First-principles data

[r2SCAN] low-density amorphous InGaZnO4 (5.24 g/cm³), O atom (bonded to 1 In, 1 Ga and 1 Zn; 3.88 Å from the defect) at an O vacancy (charge +2; the missing O was bonded to 1 In and 2 Ga; nearest metals Ga at 1.9 Å, Ga at 2.2 Å, In at 2.7 Å, Ga at 3.2 Å and Zn at 3.5 Å) (remark: such values missed their lab check; a learned potential made the glass): ¹⁷O NMR quadrupolar coupling parameter C_Q = 4.89 MHz, η (EFG) = 0.48
[PBEsol ΔSCF on r2SCAN+rVV10 geometries] Si0.5Ge0.5(100)-(2×1):H with one H per dimer atom, surface Ge atom (bonded to H, Si and Ge, and to Si of the adsorbate; 0.1 Å above the adsorbate-free surface's top heavy atom) beside reacted SiCl2 (inserted into a surface Ge-Si bond), coverage 0.82 × 10¹⁴ cm⁻² (remark: its lab check passed, but had no case like this; one random arrangement of the alloy; a 3p hole stands in for the 3d one; other products may be lower): Ge 3d5/2 XPS binding energy referred to the vacuum level of the surface before adsorption and calibrated to a single measured peak = 33.95 eV, ΔBE(Ge 3d5/2) vs. the substrate peak = 0.26 eV
[HSE06] AlIn3As4 (P-43m), Ga_In center, ordered phase of the alloy: only stable charge state = 0.00 e
[r2SCAN+rVV10] polar o-HfO2 with 6.25% of the cations replaced by Ce, (111) thin film under +3% biaxial strain, one quasirandom Hf30Ce2O64 supercell (remark: not checked against measurements): mean static relative permittivity at constant strain = 26.9, static dielectric constant perpendicular to the film plane at constant strain = 24.5, mean optical dielectric constant = 4.85, κ along the long axis a (static, fixed strain) = 21.5, constant-strain static dielectric constant, b-axis component = 29.2, ε33^S (static, polar axis c) = 29.9
[RPBE-D3//r2SCAN+rVV10] atomic H adsorbed on bare amorphous Al2O3, coverage 0.90 per nm² (remark: not checked against measurements; a self-trapped state could be lower; the gap nearly closes, so it's sensitive to the cell and method; one small patch, and a learned potential made the glass): Ead (negative values indicate attraction to the surface) = -0.87 eV, binding energy relative to ½ H2 (negative = more stable than ½ H2) = 1.42 eV
[r2SCAN+rVV10] W monomer on a pseudomorphic Ag monolayer supported on W(110) (remark: the clean slab's structure differs between functionals; the added element's arrangement is assumed): nearest-neighbor Ag distance at the saddle point of the minimum-barrier hop = 2.65 Å, height above the topmost atom of the clean surface at the saddle point of the lowest-barrier hop = 2.12 Å, QTAIM (Bader) charge at the saddle point of the lowest-barrier hop = 0.26 e, magnitude of the Hirshfeld atomic spin population N↑ − N↓ of the adatom at the easiest hop's saddle point = 4.06 Bohr magnetons
[ωB97X-D3(BJ)] gaseous TaCl4(NH2)⁺, doublet, cation of: amidotetrachlorotantalum: distance from the Ta centre to the nearest ligand Cl atom = 2.233 Å, maximum Ta–Cl distance (central atom to ligand) = 2.246 Å, Ta–N interatomic distance = 2.290 Å, smallest ∠(Cl–Ta–Cl) = 98 deg, maximum bond angle θ(Cl-Ta-Cl) = 118 deg, smallest Cl–Ta–N valence angle = 78 deg
[PBEsol ΔSCF on r2SCAN+rVV10 geometries] clean NiSi(010) slab (Miller indices referred to the Pnma cell with b shortest), surface Ni atom (bonded to 4 Si, and to S of the adsorbate; 0.2 Å above the adsorbate-free surface's top heavy atom) beside reacted SF6 (split into F3S (on Ni) and 3 × F (on Si)), coverage 0.89 × 10¹⁴ cm⁻² (remark: its lab check passed, but had no case like this; the thin slab distorts; the surface is metastable, as it has a lower form; other products may be lower): ΔBE(Ni 2p3/2) vs. the substrate peak = 0.36 eV
[transition-state theory on optB88-vdW//r2SCAN+rVV10] amorphous SiO2 with 4.1 OH per nm², reaction OH* + PhSH → SPh* + H2O (PhSH = benzenethiol), 1.45 nm² cell, gas at 10 Pa (remark: r2SCAN+rVV10 missed its lab check on sticking probabilities; one patch of a glass that a learned potential made; the slab has a lower form): Arrhenius activation energy of the surface reaction starting from the adsorbed state at 250 °C = 1.90 eV, base-10 logarithm of the unimolecular rate constant from the adsorbed state in s⁻¹ at 250 °C = -7.2, log10 of the backward rate constant (s⁻¹) at 250 °C = 1.9, log10 of the fraction of impinging molecules that react at 250 °C = -14.6
[scalar-relativistic CCSD(T)] C + Hg system (two neutral atoms in free space), lowest-energy state found, with respect to the isolated atoms (remark: not checked against measurements): E_int at R = 1.1 Å = 34.58 eV, E_int at R = 1.2 Å = 21.59 eV, E_int at R = 1.3 Å = 13.31 eV, E_int at R = 1.4 Å = 8.006 eV, E_int at R = 1.5 Å = 4.593 eV, E_int at R = 1.6 Å = 2.443 eV
[r2SCAN] Σ33(225)[1-10] STGB in an fcc copper bicrystal (remark: may depend on the cell's size): minimum Cu-Cu separation = 2.36 Å
[r2SCAN+rVV10] Ru(0001) with a terrace Cl coverage of 1.0 nm⁻², etch step *RuO + *Cl → RuOCl(g) (the Ru is an adatom, and takes Cl from the terrace), surface unit cell of 1.01 nm² (remark: not checked against measurements; a higher saddle may lie on the way): activation energy = 0.48 eV, reverse activation energy from the adsorbed products = 0.47 eV
[harmonic transition-state theory on RPBE//rev-vdW-DF2] the reaction [CH3][N]1[SiH]2[N]([CH3])[C]12[CH3]* → cyclo[C(CH3)N(CH3)SiHN(CH3)]* on Ir(111) (remark: a pose with a barely broken bond is lower; it probably has a faster way to split; further bonds break past the saddle): 200 °C forward rate constant, log10(k/s⁻¹) = 8.9, 300 °C forward rate constant, log10(k/s⁻¹) = 9.6, 400 °C forward rate constant, log10(k/s⁻¹) = 10.1
[HSE06] HfO2 (P42/nmc), C_i center (remark: a lower state may be missing; a further charge may be stable; this method missed its lab check): upper limit of the stable charge-state range = 4 e, q_min (lowest stable charge state) = 0.00 e
[r2SCAN+rVV10] Sr-doped polar orthorhombic ZrO2 (Pca2₁) with Sr on 3.12% of cation sites and charge-compensating vacancies on 1.56% of O sites, (001) epitaxial film, biaxial strain of -1%, alloy modelled by one Zr31SrO63 SQS, spatially uniform switching by oxygen transit through the metal planes, via Pbcm (remark: not checked against measurements): polarisation switching barrier = 127.9 meV per formula unit, relative energy of the reversed state (initial state = 0, dopants not redistributed) = -0.1 meV per formula unit, spontaneous polarization Ps (half the switched charge along c) = 63.5 μC/cm²
[rev-vdW-DF2 on r2SCAN+rVV10 geometries] one Ne atom on free-standing pristine graphene, at the transition state for passing through (remark: bonds of the sheet break open): size of the largest atomic moment that opposes the main one (in its PAW sphere) = 0.19 μB, size of the largest atomic moment (in its PAW sphere) = 0.19 μB
[r2SCAN] Mo (Im-3m), slip on (110) with slip vector [001] (remark: not checked against measurements): unstable stacking fault energy γ_usf with relaxation only normal to the slip plane = 2667 mJ/m², position of the unstable stacking fault as a fraction of the slip vector (normal relaxation only) = 0.5, maximum restoring stress, relaxation along the plane normal only = 26.78 GPa
[rev-vdW-DF2] transition state for diffusion of N into the Si-terminated tetragonal WSi2(112) surface, 1.2 × 10¹⁴ N atoms/cm², between the preferred subsurface site in the top 2.15 Å and the preferred site 2.15–4.3 Å deep: vertical offset of N above the highest atoms of the clean substrate = -2.98 Å, nearest-neighbor N–Si distance = 1.81 Å, nearest-neighbor N–W distance = 1.97 Å, Bader charge of the nitrogen atom = -2.01 e
[B3LYP-D4/C-PCM] second intermediate in the aqueous cleavage of the Si-O bond of Si(OH)3-OSi(OH)3 (a cluster model of SiO2) by HF with acetic acid, 3 further explicit waters, etchant at 1 mol/L, its parts already together, associative path; at this point: adduct: Si–O(leaving group) distance = 1.889 Å, Si–F distance to the incoming group = 1.688 Å, angle between the newly formed bond and the leaving-group bond = 178 deg
[r2SCAN ΔSCF] Ga2O3 in the amorphous phase, metal atom (of those within 4 Å) whose 1s level changes most at an O vacancy (charge +2) (remark: not checked against measurements; a learned potential made the glass; without the cell's charged background, about 0.2 eV higher per unit of positive charge; some sites aren't minima in HSE06; some sites include a lasting rearrangement of the glass): Ga 2p XPS binding-energy shift from the element's average in the defect-free film (mean over 16 Ga-occupied sites) = 0.45 eV, Ga 2p XPS binding-energy shift from the element's average in the defect-free film (lowest of 16 sites occupied by Ga) = -0.83 eV, Ga 2p BE shift vs. the defect-free film's Ga mean (highest of 16 sites occupied by Ga) = 1.15 eV, mean Ga 2p core-level binding-energy shift over the 12 sites bonded to 4 O (relative to the Ga mean in the defect-free film) = 0.58 eV, mean Ga 2p core-level binding-energy shift over the 3 sites bonded to 5 O (relative to the Ga mean in the defect-free film) = 0.33 eV
[r2SCAN-D4/SMD//B3LYP-D4] the aqueous reaction H2O + SiH2(OH)(SiH3) → SiH2(OH)2 + SiH4, undissociated molecules at 1 mol/L in pure water, no explicit solvent (remark: checked against only a few measurements): change in Gibbs energy on reaction at 25 °C = -112.8 kJ mol⁻¹
[r2SCAN] (109)[010] symmetric tilt grain boundary in MoSi2 with the C11b structure (remark: not checked against measurements): W_sep = 3.65 J/m2
[r2SCAN] wurtzite AlN with Sr on 12.5% of the cation sites and Si on 12.5% of the cation sites, stress-free, one quasi-random Al36Sr6Si6N48 cell, single domain (remark: the same calculation in r2SCAN+rVV10 missed its lab check): piezoelectric charge coefficient (d33) = 4.3 pm/V, piezoelectric charge coefficient (d31) = -1.9 pm/V, piezoelectric charge coefficient (d15) = -3.8 pm/V, piezoelectric strain coefficient d33,f of a laterally clamped film, along c = 3.13 pm/V
[transition-state theory on r2SCAN+rVV10 (no better than guessing on published processes)] bare W(110) versus amorphous Si3N4 with 4.3 NH2 and 4.3 NH per nm², initial uptake of MoCl5 after the inhibitor iodoethane (100 Pa; a full layer wherever it stays), precursor at 10 Pa (remark: this method missed its lab check on sticking probabilities; first steps on ideal surfaces, not a film's selectivity; one patch of a glass that a learned potential made; the limits are for a further step that takes 1 s or no time; the slab has a lower form; this approach missed its lab check on selectivity; uptake on Si3N4 may be too high; uptake on W(110) is rough): lower estimate of log10 of the relative uptake rate, W(110) vs. Si3N4, at T = 550 °C = -2.7, upper bound on log10 of the uptake-rate ratio, W(110) to Si3N4, at 550 °C = 0.5